Calculated properties

Calculations on Te substituting for S in Ag3SbS2Se2 (C2) (1 in 8) with MS-PBEl yield a calculated largest E_g near the Fermi energy of 0.650 eV and a calculated E_LUMO − E_HOMO of 0.188 eV.

Calculations on the neutral point defect V_Br (6-fold site) in Na3Tl2Br5 (C2/m) (30 atoms/cell) with DFT-PBEsol yield a calculated largest E_g near the Fermi energy of 2.274 eV and a calculated E_LUMO − E_HOMO of 0.000 eV.

Calculations on the neutral point defect V_Hg in Hg2NiTeO6 (R-3) (40 atoms/cell) with DFT-HSE06 (remark: not the ground state) yield a calculated largest E_g near the Fermi energy of 1.278 eV, a calculated E_LUMO − E_HOMO of 0.103 eV, a net spin magnetization integrated over the cell of 10 Bohr magnetons and a largest local spin magnetic moment μ_spin of 1.847 Bohr magnetons.

Calculations on the neutral point defect Ge_i in Ca6GeO8 (Fm-3m) (30 atoms/cell) with DFT (LDA) yield a calculated largest E_g near the Fermi energy of 2.259 eV and a calculated E_LUMO − E_HOMO of 0.000 eV.

As measured, undoped MnF2 (rutile, P42/mnm) has a band gap of 9.0 eV. With DFT-HSE06, we obtain for the neutral point defect Li_i in alpha-PbCl2-type MnF2 (24 atoms/cell) (remark: not the ground state) a calculated largest E_g near the Fermi energy of 2.856 eV, a calculated E_LUMO − E_HOMO of 0.271 eV, a net spin magnetization integrated over the cell of 39 Bohr magnetons and a largest local spin magnetic moment μ_spin of 4.671 Bohr magnetons.

With evGW0@r2SCAN, we obtain for ilmenite-type ZnGeO3 (R-3) a calculated largest E_g near the Fermi energy of 4.910 eV and a calculated E_LUMO − E_HOMO of 4.910 eV.

Calculations on the neutral point defect Se_Te (next to 3 Cd and 1 Zn) in ordered Cd0.75Zn0.25Se0.25Te0.75 (Pm) (32 atoms/cell) with DFT-HSE06 yield a calculated largest E_g near the Fermi energy of 1.502 eV and a calculated E_LUMO − E_HOMO of 1.502 eV.

Experimentally, CuAlS2 (chalcopyrite) has a band gap of 3.5 eV (approximate). With DFT-HSE06, we obtain for CuAu-ordered CuAlS2 a calculated largest E_g near the Fermi energy of 2.760 eV and a calculated E_LUMO − E_HOMO of 2.760 eV.

With DFT-HSE06, we obtain for the neutral point defect Se_i in Cd7S5Se2 (I-4m2) (28 atoms/cell) a calculated largest E_g near the Fermi energy of 1.572 eV and a calculated E_LUMO − E_HOMO of 1.572 eV.

With DFT-HSE06, we obtain for the neutral point defect H_i in Mg4HfSnO8 (F-43m) (28 atoms/cell) a calculated largest E_g near the Fermi energy of 3.663 eV and a calculated E_LUMO − E_HOMO of 0.000 eV.

With DSH, we obtain for the point defect S_O (site 2 of 3) in Bi3GaO6 (P21/c) (1 in every 24 substituted) a calculated largest E_g near the Fermi energy of 3.225 eV and a calculated E_LUMO − E_HOMO of 3.225 eV.

Calculations on ordered In0.25Ga0.75Te0.25Se0.75 (P1) with HSE06+D3(BJ) yield a calculated largest E_g near the Fermi energy of 1.344 eV and a calculated E_LUMO − E_HOMO of 1.344 eV.